At the r2SCAN+rVV10 level, the (11-20) facet of rhombohedral Zr2AlN (zirconium aluminum nitride) (R-3m) (6.4 Å thick) shows a density of states within about 0.2 eV of the Fermi level of 0.552 states/eV per atom.